First-principles data

SrLuRu4Ge4 (space group #123)
functional: r2SCAN meta-GGA
volume: 18.3 Å³/atom

ZrTiCu2 (space group P3m1)
functional: DFT (PBE)
net magnetic moment: 0.04 μB/atom